Simulation summary

crystal, case, method, remark, 0 K thermochemical threshold energy [eV]
Bi(SiH3)2⁻ formation through loss of neutral SiH3 in DEA to gaseous Bi(SiH3)3, -, ωB97M-V//ωB97X-D3(BJ), not checked against measurements, 0.41
"dissociative attachment of a free electron to RhOF (gas phase, products RhO⁻ and F)", -, CCSD(T)//ωB97X-D3(BJ), not checked against measurements; some of this molecule's thresholds have a large triples correction; spin-contaminated, 2.57
gas-phase dissociative electron attachment e⁻ + AsH2Ph → AsHPh⁻ + H, -, B2GP-PLYP-D3(BJ)//ωB97X-D3(BJ), not checked against measurements, 1.50
gas-phase dissociative ionization e⁻ + SiI(OMe)2 → Si(OMe)2⁺ + I + 2 e⁻, -, CCSD(T)//ωB97X-D3(BJ), not checked against measurements, 9.80
neutral loss of PF3 on electron ionization of gaseous Ni(CO)3(PF3) (products: Ni(CO)3⁺ + PF3 + 2 e⁻), -, PBE0-D3(BJ)//ωB97X-D3(BJ), not checked against measurements; the double hybrid and the other functionals disagree, 9.00
gas-phase dissociative ionization e⁻ + n-C3F7 → C2F5⁺ + CF2 + 2 e⁻, parent molecule: heptafluoropropyl radical, r2SCAN-D4//ωB97X-D3(BJ), not checked against measurements, 11.73
the gas-phase ion-pair formation e⁻ + GeHMe2Cl → GeMe2Cl⁺ + H⁻ + e⁻, -, PBE0-D3(BJ)//ωB97X-D3(BJ), not checked against measurements, 9.73
"dissociative electron ionisation of an isolated OCH3 molecule giving neutral CH3, O⁺ and 2 outgoing electrons", parent molecule: methoxy radical, CCSD(T)//ωB97X-D3(BJ), not checked against measurements, 17.27
gas-phase ion-pair formation e⁻ + GaEtCl2 → GaEtCl⁺ + Cl⁻ + e⁻, -, r2SCAN-D4//ωB97X-D3(BJ), not checked against measurements, 7.70
electron-impact cracking of TaO2(OH) gas to TaO(OH)⁺ + O + 2e⁻, -, r2SCAN-D4//ωB97X-D3(BJ), not checked against measurements, 14.29
gas-phase ion-pair formation e⁻ + InEt2(hmds) → InEt2⁺ + hmds⁻ + e⁻, hmds: bis(trimethylsilyl)amido, PBE0-D3(BJ)//ωB97X-D3(BJ), not checked against measurements, 6.72
"dissociative electron ionisation of an isolated AlCl3(C2H4) molecule giving neutral AlCl2(C2H4), Cl⁺ and 2 outgoing electrons", -, B2GP-PLYP-D3(BJ)//ωB97X-D3(BJ), not checked against measurements, 17.30
"dissociative attachment of a free electron to CF3CH2OH (gas phase, products CF2CH2OH⁻ and F)", "parent molecule: 2,2,2-trifluoroethanol", B2GP-PLYP-D3(BJ)//ωB97X-D3(BJ), not checked against measurements, 4.22
the gas-phase ion-pair formation e⁻ + tBuI → tBu⁺ + I⁻ + e⁻, parent molecule: tert-butyl iodide, ωB97M-V//ωB97X-D3(BJ), not checked against measurements, 5.90
AlCl⁻ formation through loss of neutral SiH3O in DEA to gaseous AlCl(OSiH3), -, PBE0-D3(BJ)//ωB97X-D3(BJ), not checked against measurements, 3.38
gas-phase dipolar dissociation e⁻ + TiCl → Ti⁺ + Cl⁻ + e⁻, -, PBE0-D3(BJ)//ωB97X-D3(BJ), not checked against measurements, 7.60